Computed values

rhombohedral Zn2BiSbO6 (space group No. 148) by DFT (LDA) (remark: without LO-TO splitting) -> highest Γ-point phonon frequency 625 cm^-1
cubic NaAg3ZrSe4 (space group No. 215), +2% biaxial strain in the (111) plane by DFT (PBEsol) (remark: without LO-TO splitting) -> highest Γ-point phonon frequency 273 cm^-1